- Cd diffusion along the Σ9 (221)[1-10] STGB in fcc Cu: PBEsol (remark: the same calculation in r2SCAN missed its lab check) energy of the segregated solute minus that at its most stable site in bulk Cu -0.40 eV